DFT results

With PBEsol on HSE06 geometries, we obtain for Hg replacing Sn in cassiterite (SnO₂) (charge +1, spin 1/2, about C2h symmetry, nucleus: Sn with 6 O at 2.05 to 2.11 Å, 3.65 Å from the atom with the most spin, mean of 4 alike) (remark: the isotropic part lacks core polarization) a ¹¹⁹Sn isotropic hyperfine parameter of 7.37 MHz and a ¹¹⁹Sn dipolar hyperfine coupling T (A∥ = a_iso + 2T) of -0.81 MHz. Calculations on a Ga atom (bonded to 5 O; 3.62 Å from the defect) at an O vacancy holding two H (charge 0; as two H on metals; the missing O was bonded to 3 Ga; nearest metals Ga at 1.7 Å, Ga at 2.1 Å, Ga at 2.9 Å, Ga at 3.2 Å and Ga at 3.5 Å) in a-Ga₂O₃ with HSE06 on r²SCAN geometries (remark: such values missed their lab check; a learned potential made the glass) yield a C_Q (e²qQ/h) of ⁷¹Ga of -9.3 MHz. Calculations on Sc replacing Hf paired with N replacing O in ferroelectric orthorhombic HfO₂ (charge +1, spin 1/2, on the O site with 3 Hf at a mean 2.10 Å, about C1 symmetry, nucleus: Hf with 7 O at 2.05 to 2.41 Å, 3.22 Å from the atom with the most spin) with HSE06 (remark: the electron may be partly the host's own; the isotropic part lacks core polarization) yield a hafnium-177 hyperfine interaction tensor eigenvalue closest to zero of 16.8 MHz, an intermediate-magnitude principal value of the ¹⁷⁷Hf hyperfine tensor of 17.0 MHz and a ¹⁷⁷Hf principal hyperfine coupling constant (largest in magnitude) of 22.7 MHz. With HSE06 ΔSCF on r²SCAN+rVV10 geometries, we obtain for a Y atom (in C10H10O3Y; bonded to 8 C, and to 2 O of the surface) of the adsorbed product of the step O-Y(C5H5)2* + O3 → O-Y(C5H5)(C5H5O3)* (earlier: YCp3 binds at O-H and loses Cp as CpH) on (101)-oriented α-cristobalite SiO₂ with a single-silanol surface concentration of 4.9 × 10¹⁴ cm⁻² (at a coverage of 0.61/nm²) (remark: its lab check passed, but had no case like this; its calibration, in a metal, may not carry over; the product may have lower forms; less sure for a transition metal in a compound) a binding energy E_b of the yttrium 3d5/2 level with respect to the vacuum level of the surface without adsorbates (calibrated to one measured line) of 162.57 eV. With r2SCAN, we obtain for polar orthorhombic (Pca21) HfO2 with La on 6.25% of the cation sites and compensating vacancies on 1.56% of the O sites, with the dopants filling adjacent cation planes in turn, normal to the polar phase's b axis (stress-free, Hf30La2O63 cell, lowest unconstrained path found for polarization reversal in 32 formula units) (remark: not checked against measurements) a polarization switching barrier of 49.6 meV per formula unit. Calculations on the reaction N-H* + AlHMe2 → N-AlMe2* + H2 (first ligand exchange) on β-Si3N4(0001) with 6.0 NH2 and 6.0 NH per nm² (1.50 nm² cell) with transition-state theory on HSE06-D3(BJ)//r²SCAN+rVV10 (remark: r2SCAN+rVV10 missed its lab check on barriers) yield a log10(r/s⁻¹) per free site from the gas at 1 Torr and 400 °C of 3.3, a log10(k/s⁻¹) from the adsorbed state at 100 °C of -2.0, a log10(k/s⁻¹) from the adsorbed state at 200 °C of 1.1, a log10(k/s⁻¹) from the adsorbed state at 300 °C of 3.2 and a log10(k/s⁻¹) from the adsorbed state at 400 °C of 4.6. With HSE06, we obtain for Nb replacing Zr paired with Hf replacing Zr in monoclinic ZrO₂ (#14) (charge -1, spin 1, about C1 symmetry, nucleus: O with 2 Zr at 2.01 to 2.09 Å and 1 Nb at 2.14 Å, 2.14 Å from the atom with the most spin) a spin-up minus spin-down p occupation in the atom's PAW sphere of 0.008 electrons. Calculations on the reaction Rh(acac)(cod)* → Rh(cyclo[CCH2CH2CHCHCH2CH2CH])(acac)* + H* on Rh(211) precovered with 5.6 Al per nm² (1.78 nm² cell, acac: acetylacetonate, cod: 1,5-cyclooctadiene) with harmonic transition-state theory on optB88-vdW//rev-vdW-DF2 (remark: the same calculation in rev-vdW-DF2 missed its lab check on clean surfaces' barriers; it may split as it lands; may be too fast, as any rise to the separated fragments isn't counted) yield a decadic logarithm of the forward rate coefficient in s⁻¹ at 200 °C of 7.7, a decadic logarithm of the forward rate coefficient in s⁻¹ at 300 °C of 8.9 and a decadic logarithm of the forward rate coefficient in s⁻¹ at 400 °C of 9.8. Calculations on a Ti atom (in I3Ti; bonded to 3 I, and to 4 Mo of the surface) of reacted TiI4 (split into I3Ti (on Mo) and I (on Mo)) on clean (110) surface of molybdenum (at a coverage of 0.89/nm²) with r²SCAN ΔSCF on r²SCAN+rVV10 geometries (remark: its lab check passed, but had no case like this; its calibration, in a metal, may not carry over; other products may be lower; less sure for a transition metal in a compound) yield an E_B(Ti 2p3/2) (E_F = 0, calibrated to one experimental line) of 453.69 eV. With LAK ΔSCF on r²SCAN geometries, we obtain for an O atom (neighbours Ga at 1.85 Å (which has 5 O), Ga at 1.87 Å (5 O), In at 2.21 Å (5 O)) in amorphous In-Ga-Zn-O (In:Ga:Zn = 2:3:1) (pristine, quenched model 8) (remark: not checked against measurements; a learned potential made the glass) an oxygen 1s core-level binding energy minus its mean value in the film without defects of -0.12 eV. Calculations on the acid dissociation [Pd(CH₃N₅)(OH)(H₂O)₂]⁺ ⇌ [Pd(CH₂N₅)(OH)(H₂O)₂] + H⁺ in water (ligand, in any protonation state: 5-aminotetrazolate) with ωB97M-V/SMD//B3LYP-D4 with 12 explicit outer waters (remark: this method missed its lab check; the method's mean absolute error on like measurements is 1.6 log units) yield an acidity constant pK_a at 25 °C of 5.0 and a standard reaction free energy ΔG° at 25 °C of 28.7 kJ/mol. With PW6B95-D3(BJ)//ωB97X-D3(BJ), we obtain for the gas-phase protolysis WCl6 + H2O2 → W(OOH)Cl5 + HCl (remark: the same calculation in ωB97M-V missed its lab check on transition metals' reaction enthalpies) a Δ_rH(298 K) of -22.5 kJ/mol.